Calculated properties

With harmonic transition-state theory on rev-vdW-DF2, we obtain for the surface reaction CH3CH(CH3)CH3(ads) → CH3C(CH3)CH3(ads) + H(ads) on the Mo/N-terminated (001) plane of β-Mo2N (remark: this method missed its lab check on barriers) a decadic logarithm of the forward rate coefficient in s⁻¹ at 200 °C of 4.2, a decadic logarithm of the forward rate coefficient in s⁻¹ at 300 °C of 5.6, a decadic logarithm of the forward rate coefficient in s⁻¹ at 400 °C of 6.6, a log₁₀(k_−1/s⁻¹), reverse step, per site with θ = 1 for each reacting adsorbate, T = 300 °C of 4.7 and a log10 of the reactive sticking coefficient at 300 °C of -5.4.
Calculations on the gas-phase ion-pair formation e⁻ + MoCl3(PMe3) → MoCl3⁻ + PMe3⁺ + e⁻ with B2GP-PLYP-D3(BJ)//ωB97X-D3(BJ) (remark: not checked against measurements; a ground state's spin is unsure) yield a thermodynamic threshold energy at 0 K of 6.90 eV.